Calculated properties

wurtzite magnesium selenide, under 6 GPa by PET-OMat-S (machine-learned potential) => average lattice thermal conductivity at 300 K 7.728 W m-1 K-1, lattice thermal conductivity perpendicular to the c axis at 300 K 7.105 W m-1 K-1, lattice thermal conductivity in the c direction at 300 K 8.974 W m-1 K-1, Tr(κ_L)/3 at 300 K with zero isotopic mass variance 8.034 W m-1 K-1
MgIn2GeN4 (I-4) by PET-OMAD-S (machine-learned potential) (remark: doubtful) => average lattice thermal conductivity at 300 K 37.69 W m-1 K-1, lattice thermal conductivity perpendicular to the c axis at 300 K 38.44 W m-1 K-1, lattice thermal conductivity in the c direction at 300 K 36.18 W m-1 K-1, Tr(κ_L)/3 at 300 K with zero isotopic mass variance 38.47 W m-1 K-1